DFT results

* MgO in Fm-3m, Na on Mg's site next to Na on Mg's site, charge 0, spin 1, about D2h symmetry, nucleus: Mg with 6 O at 2.07 to 2.20 Å, 4.5 Å from the atom with the most spin, mean of 4 alike: DD-PBE0 on HSE06 geometries (remark: HSE06, which gave the structure, may spread the hole too far) quadrupole coupling eQVzz/h of ²⁵Mg 3.43 MHz, net spin on the atom (in its Voronoi cell) 0.001 electrons